Calculated properties

When substitutional Si on the Ni site in amorphous Ni50Zr50 (averaged over sites) is calculated with DFT-r2SCAN (remark: not checked against measurements; a learned potential made the glass; only 2 sites gave a value; sites were chosen for an easy hop of the host's atom), the vacancy binding energy, Eb, with a neighbouring Ni vacancy (positive if attractive) is 0.07 eV and the vacancy exchange barrier with a neighboring Ni vacancy is 0.71 eV.

When substitutional Bi on the Ni site in amorphous Ni60Nb40 (averaged over sites) is calculated with PBEsol on r2SCAN geometries (remark: not checked against measurements; a learned potential made the glass; only 1 site gave a value; sites were chosen for an easy hop of the host's atom), the vacancy binding energy, Eb, with a neighbouring Ni vacancy (positive if attractive) is 0.49 eV and the vacancy exchange barrier with a neighboring Ni vacancy is 0.17 eV.

We ran DFT-r2SCAN on substitutional Ge on the Ni site in amorphous Ni50Zr50 (averaged over sites) (remark: not checked against measurements; a learned potential made the glass; only 2 sites gave a value; sites were chosen for an easy hop of the host's atom) and found that its vacancy binding energy, Eb, with a neighbouring Ni vacancy (positive if attractive) is 0.16 eV and its vacancy exchange barrier with a neighboring Ni vacancy is 0.61 eV.

We ran PBEsol on r2SCAN geometries on Ta on Ni's site in amorphous Ni55W45 (mean over sites) (remark: not checked against measurements; a learned potential made the glass; only 2 sites gave a value; sites were chosen for an easy hop of the host's atom) and found that its vacancy binding energy, Eb, with a neighbouring Ni vacancy (positive if attractive) is 0.11 eV.